formula	symmetry	system	theory	remark	result	experimental value
ZrO$_{2}$	-	slab model of the (100) surface, thickness ≈ 10 Å, Se substituted for the outermost O	revPBE	-	theoretical VBM–CBM gap 0.7 eV	-
L10 PdAu	-	(110) surface, 12.0 Å thick film	CHGNet 0.3.0 (machine-learned potential)	-	surface energy per unit area 0.8 J/m²	-
Mo	Im-3m	(110) surface, 17.9 Å film	PW91	-	vacuum work function 4.2 eV	work function = 4.83 eV (single crystal, (110) face, field emission Fowler-Nordheim slope)
Li3Ga2	R-3m	(0001) surface, 18.4 Å film	MS2	-	vacuum work function 4.3 eV	-
monoclinic KAuO$_{2}$	P2$_{1}$/c, #14	-	DFT-PBE	-	heat of formation -0.8 eV per atom	-
monoclinic LiPbOI	C2/m, #12	-	HSE06@PBE	-	theoretical VBM–CBM gap 3.3 eV	-
GaAlP2	Pmc21	-	revPBE+D3(BJ)	doubtful: it includes the strain energy of another functional's geometry	heat of formation -0.5 eV per atom	-
rock salt CsI	-	(110) surface, 10.8 Å thick film	DFT-PBEsol	-	mean nearest-neighbour (NN) spacing 3.720 angstrom; vertical distance between the film's topmost and bottommost nuclei 7.989 angstrom; minimum nearest-neighbour distance 3.709 angstrom	-
D022 NbPd$_{3}$	I4/mmm, #139	(100) surface, 3.9 Å thick film	DFT-PBE	-	density of electronic states g(E) within roughly 0.2 eV on either side of the Fermi level 1.172 states/eV per atom	-
ReMoO6	P4mm	F substituting for O (next to 2 Re), 16.7% F	DFT-PBEsol	-	lattice constant a 5.336 angstrom; c 3.877 angstrom; mean dopant-site bond length (CN = 2) 1.939 angstrom; volumetric strain based on volume per atom 2.243 %	-
tetragonal HfWO$_{4}$	P4/mmm, #123	(101) surface, 11.5 Å thick film	DFT-PBEsol	-	density of electronic states g(E) within roughly 0.2 eV on either side of the Fermi level 0.568 states/eV per atom	-
orthorhombic ordered TiNiGe$_{0.5}$Si$_{0.5}$	Pmn2$_{1}$, #31	(100) surface, 3.6 Å thick film	MACE-MPA-0 (machine-learned potential)	-	surface energy per unit area 1.9 J/m²	-